crystal	symmetry	method	result
Cd1 In1 P1 S1	R3m	HSE06	electron complexity factor (HSE06) 0.9; smallest principal electron effective mass (HSE06) 0.13 mₑ; HSE06 conduction-band effective mass in the heavy-mass direction 0.13 mₑ; min[E_CB2(k) − E_CB1(k)] for k near the CBM (HSE06) 1.2 eV; assured Fermi surface complexity factor for electrons from HSE06 0.9; assured electron DOS mass mde calculated with the HSE06 hybrid functional 0.12 mₑ
Ba1 Se2	P63/mmc	HSE06	electron complexity factor (HSE06) 1.9; smallest principal electron effective mass (HSE06) 0.83 mₑ; HSE06 conduction-band effective mass in the heavy-mass direction 1.48 mₑ; min[E_CB2(k) − E_CB1(k)] for k near the CBM (HSE06) 0.48 eV; assured Fermi surface complexity factor for electrons from HSE06 1.9; assured electron DOS mass mde calculated with the HSE06 hybrid functional 1.82 mₑ
P2 Sn1 Zn1	P-4m2	HSE06	electron complexity factor (HSE06) 2.2; smallest principal electron effective mass (HSE06) 0.18 mₑ; HSE06 conduction-band effective mass in the heavy-mass direction 0.21 mₑ; min[E_CB2(k) − E_CB1(k)] for k near the CBM (HSE06) 0.62 eV; assured Fermi surface complexity factor for electrons from HSE06 1.3; assured electron DOS mass mde calculated with the HSE06 hybrid functional 0.18 mₑ
Al1 As1 O2 Si1 Y2 Zn1	R3m	HSE06	electron complexity factor (HSE06) 6.2; smallest principal electron effective mass (HSE06) 0.22 mₑ; HSE06 conduction-band effective mass in the heavy-mass direction 1.27 mₑ; min[E_CB2(k) − E_CB1(k)] for k near the CBM (HSE06) 0.67 eV; assured Fermi surface complexity factor for electrons from HSE06 6.2; assured electron DOS mass mde calculated with the HSE06 hybrid functional 1.05 mₑ
ordered Ga0.5Al0.5SiAs	Pmn21	HSE06	electron complexity factor (HSE06) 4; smallest principal electron effective mass (HSE06) 0.12 mₑ; HSE06 conduction-band effective mass in the heavy-mass direction 12.93 mₑ; min[E_CB2(k) − E_CB1(k)] for k near the CBM (HSE06) 0.10 eV; assured Fermi surface complexity factor for electrons from HSE06 4; assured electron DOS mass mde calculated with the HSE06 hybrid functional 0.85 mₑ
In1 N1 S1 Zn1	P3m1	HSE06	electron complexity factor (HSE06) 0.9; smallest principal electron effective mass (HSE06) 0.12 mₑ; HSE06 conduction-band effective mass in the heavy-mass direction 0.13 mₑ; assured Fermi surface complexity factor for electrons from HSE06 0.9; assured electron DOS mass mde calculated with the HSE06 hybrid functional 0.12 mₑ; smallest HSE06 direct gap between the first and second conduction bands near the band edge (up to 5 eV) 3.99 eV
IrBe4Al	F-43m	HSE06	electron complexity factor (HSE06) 3.7; smallest principal electron effective mass (HSE06) 0.20 mₑ; HSE06 conduction-band effective mass in the heavy-mass direction 0.20 mₑ; min[E_CB2(k) − E_CB1(k)] for k near the CBM (HSE06) 2.84 eV; assured Fermi surface complexity factor for electrons from HSE06 3.7; assured electron DOS mass mde calculated with the HSE06 hybrid functional 0.49 mₑ
Al1 Si1 Tc1	P4/nmm	HSE06	electron complexity factor (HSE06) 5.7; smallest principal electron effective mass (HSE06) 0.44 mₑ; HSE06 conduction-band effective mass in the heavy-mass direction 0.83 mₑ; min[E_CB2(k) − E_CB1(k)] for k near the CBM (HSE06) 1.45 eV; assured Fermi surface complexity factor for electrons from HSE06 4.4; assured electron DOS mass mde calculated with the HSE06 hybrid functional 1.70 mₑ